[PBEsol] Cu2Al (P21/m): cell volume per atom = 12.4 Å3/atom
[AM05] SrSn2TeS2 (C2): cell volume per atom = 27.8 Å3/atom
[M06-SX] CsAg2Cl3 (Immm): cell volume per atom = 28.8 Å3/atom
[PET-OMat-S (machine-learned potential)] AgMgBi (C2/m): cell volume per atom = 25.1 Å3/atom
[r²SCAN+rVV10] SrPbCdO2ICl (Cm): cell volume per atom = 23.7 Å3/atom
[MACE-MPA-0 (machine-learned potential)] CsRbMg2Bi2 (P4mm): cell volume per atom = 38.4 Å3/atom
[PET-OMAD-S (machine-learned potential)] HfPd2Si2 (I4/mmm): cell volume per atom = 15.3 Å3/atom
[r2SCAN] TiTaW4 (Cmmm): cell volume per atom = 16.2 Å3/atom
[PBEsol] Cd2SbI (I-42d): cell volume per atom = 36.7 Å3/atom
[PET-OMat-S (machine-learned potential)] ScInGa2N4 (P3m1), at 4.5 GPa: cell volume per atom = 13.2 Å3/atom
[r²SCAN+D3(BJ)] HfSSe (P3m1), at 2 GPa: cell volume per atom = 22.5 Å3/atom
[r²SCAN+D3(BJ)] MoCl6 (P-31m): cell volume per atom = 24.9 Å3/atom
[r²SCAN+D3(BJ)] Ga2SeS (P3m1), +1.5% uniaxial strain along [1-100]: cell volume per atom = 23.2 Å3/atom
[vdW-DF2] TiIrRhCu (F-43m): cell volume per atom = 15.1 Å3/atom
[PET-MAD-S 1.6+D3(BJ) (machine-learned potential)] Cs2SrSn2Se2S2 (C2/m): cell volume per atom = 33.0 Å3/atom
[SCAN] Nb3Ru (Fm-3m), at 5 GPa: cell volume per atom = 16.1 Å3/atom